Br⁻ + SiOF⁺ ion-pair channel of gas-phase SiOFBr under electron impact by B2GP-PLYP-D3(BJ)//ωB97X-D3(BJ) (remark: not checked against measurements) → minimum energy thermochemically required for the reaction at 0 K 10.42 eV
tetragonal GeSi3 [P-4m2, tetragonal], Co substitutional on Ge, ordered alloy, elemental reference states for all atomic chemical potentials by HSE06 (remark: a hybrid suits this metal reservoir poorly; not checked against measurements) → formation energy with the Fermi level at midgap 1.94 eV, favored charge state for the Fermi level at the gap center 0.00 e, formation energy (charge 0, Fermi level at VBM) 1.94 eV, formation energy (charge -1, Fermi level at VBM) 2.42 eV
the reaction CC(O)CO* → CC(C)O* + O* on Mo(111) by r2SCAN+rVV10//rev-vdW-DF2 (remark: not checked against measurements) → ΔEr (each adsorbed species calculated separately) -0.88 eV
a-InGaZnO (In:Ga:Zn = 2:1:3), O atom (bonded to 1 In and 3 Zn at 1.95 to 2.27 Å), defect-free, melt-quenched sample 1 by r2SCAN (remark: such values missed their lab check; a learned potential made the glass) → C_Q (e²qQ/h) of ¹⁷O 5.04 MHz, electric-field-gradient (EFG) asymmetry η 0.37
reaction of SiH(SiH3)2-SiH3 (a silicon cluster model) with H3O⁺ in water that hydrolyzes the Si–Si bond, microsolvated by 3 additional H2O, c(etchant) = 1 mol/L, direct path without an adduct by B3LYP-D4/C-PCM (remark: this method missed its lab check; probably too high, as the hydronium must stay beside the bond) → free energy rise between the two structures that determine the ωB97M-V barrier (25 °C) 203.3 kJ mol⁻¹
P on Se's site in free-standing monolayer 1T-SnSe2 by HSE06 (remark: one charge is never the lowest in HSE06 (negative U); such values missed their lab check) → acceptor level (0/-) above Ev 0.83 eV, acceptor level (0/-) below Ec 0.70 eV, (0/-1) charge transition level relative to the vacuum level -5.75 eV
HfF4 (100) with one HfF4 unit added, reaction Hf(CH3)* + F* + CH4(g) → Hf(CH3)2* + HF(g) at the added Hf atom (originally bonded to 6 F), 1.52 nm² supercell by ωB97M-V//r2SCAN+rVV10 (remark: not checked against measurements) → reaction energy of the ligand's uptake 2.37 eV
O atom loss from gaseous NOI to form NI by B2GP-PLYP-D3(BJ)//ωB97X-D3(BJ) (remark: not checked against measurements) → bond dissociation energy at 0 K 5.41 eV